First-principles data

r2SCAN+rVV10 + transition-state theory with a kT/h prefactor gives a Si dangling bond (backed by two Si and one O) near the interface of SiO2 on Si(001) (1.2 Å into the Si from interface 1, total charge 0, reaction: Si• + NH3 → Si-NH2 + H) (remark: one path at one site in one model; the released atom ends up bonded, not free; an end point may not be fully relaxed; more than one step, with one saddle converged; not checked against measurements) a log10 of the zero-point-corrected forward rate per second (at 125 °C) of 8.2 and a log10 of the zero-point-corrected forward rate per second (at 400 °C) of 10.4.

r2SCAN + transition-state theory with a kT/h prefactor gives a Si dangling bond backed by three C near the nitrided SiO2/4H-SiC interface on the polar faces (0.7 Å into the 4H-SiC from interface 1, the Si face, (0001), of 4H-SiC against nitrided SiO2, total charge 0, reaction: Si-H → bare Si + H on a nearby anion) (remark: one path at one site in one model; the same calculation in HSE06 missed its lab check) a log10 of the zero-point-corrected forward rate per second (at 125 °C) of -35.5, a log10 of the zero-point-corrected forward rate per second (at 400 °C) of -15.5, a log10 of the zero-point-corrected reverse rate per second (at 125 °C) of 10.6 and a log10 of the zero-point-corrected reverse rate per second (at 400 °C) of 11.8.

r2SCAN + transition-state theory with a kT/h prefactor gives an unbroken, regular Si-O bond in the vicinity of the a-SiO2-on-a-InGaZnO4 interface (model no. 2) (2.1 Å into the amorphous SiO2 from interface 1, total charge 0, reaction: Si-O + NH3 → Si-NH2 + H-O) (remark: one path at one site in one model; may include a change elsewhere in the stack; not checked against measurements) a log10 of the zero-point-corrected forward rate per second (at 125 °C) of -10.4, a log10 of the zero-point-corrected forward rate per second (at 400 °C) of -0.6, a log10 of the zero-point-corrected reverse rate per second (at 125 °C) of -2.5 and a log10 of the zero-point-corrected reverse rate per second (at 400 °C) of 4.0.

r2SCAN+rVV10 + transition-state theory with a kT/h prefactor predicts that a near-interface Si dangling bond with two Si and one O back-bonds at SiO2 on Si-strained Si0.75Ge0.25(001) (0.7 Å into the Si0.75Ge0.25 from interface 2, total charge 0, reaction: Si• + HF → Si-F + H) (remark: one path at one site in one model; the released atom ends up bonded, not free; not checked against measurements) has a log10 of the zero-point-corrected forward rate per second (at 125 °C) of 5.3, a log10 of the zero-point-corrected forward rate per second (at 400 °C) of 8.6, a log10 of the zero-point-corrected reverse rate per second (at 125 °C) of -7.7 and a log10 of the zero-point-corrected reverse rate per second (at 400 °C) of 1.0.